Calculated properties

rigid-ion Morse (force field) run on tetragonal ordered Ba0.5Sr0.5TiO3 (I4mm) (remark: doubtful: the cell and its end members may not have kept one structure) finished: energy of mixing from BaTiO3 and SrTiO3 in the P4mm structure = 5.880 meV/atom